transition-state theory on PBEsol predicts that a single Co adatom on a 1-ML pseudomorphic Ni overlayer on Cu(111) (remark: not checked against measurements; the added element's arrangement is assumed) has an adatom hop rate per path along the easy diffusion direction at 25 °C of 2.1e+10 s⁻¹ and an adatom hop rate per path along the easy diffusion direction at 100 °C of 5.8e+10 s⁻¹. transition-state theory on PBEsol with r²SCAN+rVV10's prefactor gives a single Ni adatom on Al(111) with both in-plane lattice constants reduced by 3% (remark: not checked against measurements; only a scale, as the barrier is under 3 kT) an adatom hop rate per path along the easy diffusion direction at 100 °C of 2.3e+11 s⁻¹, an adatom hop rate per path along the easy diffusion direction at 250 °C of 4.8e+11 s⁻¹ and an adatom hop rate per path along the easy diffusion direction at 400 °C of 7.3e+11 s⁻¹. transition-state theory on r²SCAN+rVV10 with PBEsol's prefactor gives a lone Ti ad-atom on Hf(0001) (remark: this method missed its lab check on barriers; the slab's magnetism may be an artefact; only a scale, as the barrier is under 3 kT) an adatom hop rate per path along the easy diffusion direction at 250 °C of 1.1e+11 s⁻¹ and an adatom hop rate per path along the easy diffusion direction at 400 °C of 2.1e+11 s⁻¹. transition-state theory on RPBE with PBEsol's prefactor predicts that a single Au adatom on Ti(0001) under 1.5% of biaxial compression (remark: not checked against measurements) has an adatom hop rate per path along the easy diffusion direction at 25 °C of 6.1e+10 s⁻¹. transition-state theory on RPBE with r²SCAN+rVV10's prefactor gives a lone Cl ad-atom on Mg(0001) (remark: the same calculation in r2SCAN+rVV10 missed its lab check on barriers) an adatom hop rate per path along the easy diffusion direction at 25 °C of 4.9e+10 s⁻¹ and an adatom hop rate per path along the easy diffusion direction at 100 °C of 1.1e+11 s⁻¹. transition-state theory on r²SCAN+rVV10 gives a lone Bi ad-atom on Au(100) (remark: this method missed its lab check on barriers) an adatom hop rate per path along the easy diffusion direction at 25 °C of 0.011 s⁻¹, an adatom hop rate per path along the easy diffusion direction at 100 °C of 7.6 s⁻¹, an adatom hop rate per path along the easy diffusion direction at 250 °C of 14000 s⁻¹ and an adatom hop rate per path along the easy diffusion direction at 400 °C of 850000 s⁻¹. transition-state theory on r²SCAN+rVV10 predicts that a single Re atom adsorbed on clean GaN(10-10) (remark: this method missed its lab check on barriers; a lower site may have been missed; the adatom is metastable, as it's lower once it enters or rearranges the surface; assumes that the spin changes freely along the path) has an adatom hop rate per path along the easy diffusion direction at 25 °C of 43 s⁻¹, an adatom hop rate per path along the easy diffusion direction at 100 °C of 7800 s⁻¹, an adatom hop rate per path along the easy diffusion direction at 250 °C of 2.9e+06 s⁻¹ and an adatom hop rate per path along the easy diffusion direction at 400 °C of 7.7e+07 s⁻¹. transition-state theory on r²SCAN+rVV10 with PBEsol's prefactor gives a lone Ni ad-atom on Ir(110) (remark: this method missed its lab check on barriers; the program warned about an electronic state; the slab's magnetism may be an artefact) an adatom hop rate per path along the easy diffusion direction at 25 °C of 6.8 s⁻¹, an adatom hop rate per path along the easy diffusion direction at 100 °C of 1400 s⁻¹, an adatom hop rate per path along the easy diffusion direction at 250 °C of 570000 s⁻¹ and an adatom hop rate per path along the easy diffusion direction at 400 °C of 1.6e+07 s⁻¹. transition-state theory on PBEsol with r²SCAN+rVV10's prefactor predicts that a single W adatom on the Ta(110) surface whose outermost layer is one-quarter Pd (remark: not checked against measurements; the added element's arrangement is assumed) has an adatom hop rate per path along the easy diffusion direction at 25 °C of 9.6e-11 s⁻¹, an adatom hop rate per path along the easy diffusion direction at 100 °C of 3.3e-06 s⁻¹, an adatom hop rate per path along the easy diffusion direction at 250 °C of 0.50 s⁻¹ and an adatom hop rate per path along the easy diffusion direction at 400 °C of 370 s⁻¹. transition-state theory on RPBE with PBEsol's prefactor gives a single F adatom on Mo(100) (remark: the same calculation in r2SCAN+rVV10 missed its lab check on barriers; the search for paths was incomplete; only a scale, as the barrier is under 3 kT) an adatom hop rate per path along the easy diffusion direction at 25 °C of 8.3e+11 s⁻¹, an adatom hop rate per path along the easy diffusion direction at 100 °C of 1.3e+12 s⁻¹, an adatom hop rate per path along the easy diffusion direction at 250 °C of 2.1e+12 s⁻¹ and an adatom hop rate per path along the easy diffusion direction at 400 °C of 2.7e+12 s⁻¹. transition-state theory on PBEsol with r²SCAN+rVV10's prefactor predicts that a single Ge atom adsorbed on monolayer hexagonal BN (remark: the same calculation in r2SCAN+rVV10 missed its lab check on barriers; the search for paths was incomplete; a saddle lies slightly off the traced path) has an adatom hop rate per path along the easy diffusion direction at 25 °C of 280000 s⁻¹, an adatom hop rate per path along the easy diffusion direction at 100 °C of 8.3e+06 s⁻¹, an adatom hop rate per path along the easy diffusion direction at 250 °C of 3.9e+08 s⁻¹ and an adatom hop rate per path along the easy diffusion direction at 400 °C of 3.3e+09 s⁻¹. transition-state theory on r²SCAN+rVV10 predicts that a single Pb atom adsorbed on clean AlN(10-10) (remark: this method missed its lab check on barriers; assumes that the spin changes freely along the path) has an adatom hop rate per path along the easy diffusion direction at 25 °C of 1.7e+08 s⁻¹, an adatom hop rate per path along the easy diffusion direction at 100 °C of 1.1e+09 s⁻¹, an adatom hop rate per path along the easy diffusion direction at 250 °C of 9.5e+09 s⁻¹ and an adatom hop rate per path along the easy diffusion direction at 400 °C of 3.1e+10 s⁻¹. transition-state theory on RPBE with r²SCAN+rVV10's prefactor gives one Pb adatom on O/TiN(111) (θ_O = 1 ML, O on the sites of the next N layer) (remark: the same calculation in r2SCAN+rVV10 missed its lab check on barriers; an idealized termination) an adatom hop rate per path along the easy diffusion direction at 25 °C of 7.9e+07 s⁻¹, an adatom hop rate per path along the easy diffusion direction at 100 °C of 5.8e+08 s⁻¹, an adatom hop rate per path along the easy diffusion direction at 250 °C of 5.6e+09 s⁻¹ and an adatom hop rate per path along the easy diffusion direction at 400 °C of 2e+10 s⁻¹. transition-state theory on r²SCAN+rVV10 with RPBE's prefactor predicts that a lone In ad-atom on Ni(100) (remark: this method missed its lab check on barriers) has an adatom hop rate per path along the easy diffusion direction at 25 °C of 6.9e+06 s⁻¹, an adatom hop rate per path along the easy diffusion direction at 100 °C of 8.5e+07 s⁻¹, an adatom hop rate per path along the easy diffusion direction at 250 °C of 1.5e+09 s⁻¹ and an adatom hop rate per path along the easy diffusion direction at 400 °C of 7.4e+09 s⁻¹. transition-state theory on r²SCAN+rVV10 with PBEsol's prefactor gives a lone Ir ad-atom on Zr(0001) (remark: this method missed its lab check on barriers; the adatom is metastable, as it's lower once it enters or rearranges the surface; the slab's magnetism may be an artefact) an adatom hop rate per path along the easy diffusion direction at 25 °C of 130000 s⁻¹, an adatom hop rate per path along the easy diffusion direction at 100 °C of 3.8e+06 s⁻¹, an adatom hop rate per path along the easy diffusion direction at 250 °C of 1.8e+08 s⁻¹ and an adatom hop rate per path along the easy diffusion direction at 400 °C of 1.5e+09 s⁻¹. transition-state theory on r²SCAN+rVV10 predicts that a single N atom adsorbed on clean orthorhombic NiSi(010) (Pnma axes, b shortest) (remark: this method missed its lab check on barriers; probably depends on the cell's size; the thin slab distorts; the surface is metastable, as it has a lower form) has an adatom hop rate per path along the easy diffusion direction at 25 °C of 5.1e-18 s⁻¹, an adatom hop rate per path along the easy diffusion direction at 100 °C of 6.4e-12 s⁻¹, an adatom hop rate per path along the easy diffusion direction at 250 °C of 5.8e-05 s⁻¹ and an adatom hop rate per path along the easy diffusion direction at 400 °C of 0.43 s⁻¹.